Q: What does DFT-PBEsol give for Zr2Au4Mg3 [C2/m] (on the lattice of Zr2Au4Zn3)?
A: The N(E) within ~0.2 eV of EF is 0.532 states/eV per atom.

Q: What does r2SCAN+rVV10 give for GeMoSe3Te [Pm] (on the lattice of SnMoSe3Te)?
A: The N(E) within ~0.2 eV of EF is 0.392 states/eV per atom.

Q: What does DFT-PBEsol give for Ta2MoOs [Fm-3m] (+3% (111) biaxial strain)?
A: The N(E) within ~0.2 eV of EF is 0.268 states/eV per atom, the mean carrier speed at the Fermi energy is 4.567 10⁵ m/s, the E_strain is 39.13 meV atom⁻¹ and the average of the two in-plane principal stresses (tension taken as positive) is 12.93 GPa.

Q: What does DFT-PBEsol give for Ru2Hf2C3 [C2/m] (+0.75% uniaxial strain along [001])?
A: The N(E) within ~0.2 eV of EF is 0.515 states/eV per atom, the E_strain is 0.580 meV atom⁻¹ and the longitudinal stress in uniaxial tension (+) or compression (−) is 2.159 GPa.

Q: What does DFT-HSE06 give for ditungsten carbide [P-31m]?
A: The N(E) within ~0.2 eV of EF is 0.434 states/eV per atom.

Q: What does vdW-DF3-opt1 give for Mo3RuCN [Imm2] (remark: doubtful: the average over energy may be far from the value at the Fermi level itself, and can even change the other way)?
A: The N(E) within ~0.2 eV of EF is 0.678 states/eV per atom.

Task: estimate the MGGAC result for TiW2Mn [P4/nmm] (-1.2% (001) biaxial strain).
Answer: N(E) within ~0.2 eV of EF 0.520 states/eV per atom

Task: estimate the DFT-PBEsol result for WCo5PtAl [Amm2].
Answer: N(E) within ~0.2 eV of EF 1.179 states/eV per atom, degree of spin polarisation around EF -16.76 %, highest spin magnetic moment among all atomic sites 0.713 μB, spin-orbit-induced magnetic anisotropy energy (positive for an easy axis) 0.116 meV atom⁻¹, magneto-crystalline anisotropy energy (MAE) per volume (positive values favour an easy axis) 1.586 MJ/m³ and orbital part of the moment on the most strongly magnetic element 0.028 μB